Simulation summary

When γ-TiAl(110) (Al termination) with a N(CH$_3$)$_3$ adlayer (1.37 nm² cell) is calculated with rev-vdW-DF2, the Φ at 0.7 adsorbates per nm² is 3.48 eV, the mean Bader partial charge summed over each adsorbate, at 0.7 adsorbates per square nanometer is -0.12 e, the Φ at 1.5 adsorbates per nm² is 2.90 eV, the mean Bader partial charge summed over each adsorbate, at 1.5 adsorbates per square nanometer is -0.13 e, the Φ at 2.2 adsorbates per nm² is 2.52 eV and the mean Bader partial charge summed over each adsorbate, at 2.2 adsorbates per square nanometer is -0.15 e. When a pseudomorphic Re film on Mg(0001) (3 monolayers) is calculated with r²SCAN+rVV10, the electronic work function (EWF) is 4.47 eV, the nearest-neighbour distance between first-layer atoms and substrate Mg atoms is 2.85 angstrom, the layer-resolved Hirshfeld spin moment per atom of the top layer, absolute value is 0.00 μ_B and the d-band center of the top layer relative to the Fermi level is -0.83 eV. We ran RPBE on rescaled r²SCAN geometries on a free-standing (110) slab, 1.05 nm thick, of ruthenium aluminide (Pm$\bar{3}$m) (5 atomic layers, with 7.9 O atoms/nm² adsorbed in an ordered layer on the top face) (remark: this method missed its lab check on elements' work functions) and found that its (Φ$_{top}$ + Φ$_{bottom}$)/2 is 5.08 eV. When BH overlayer on Ru(10$\bar{1}$5) (1.35 nm² cell) is calculated with rev-vdW-DF2 (remark: lies above a mixture of thinner and denser layers in rev-vdW-DF2), the Φ at 8.9 adsorbates per nm² is 5.30 eV and the mean Bader partial charge summed over each adsorbate, at 8.9 adsorbates per square nanometer is -0.08 e.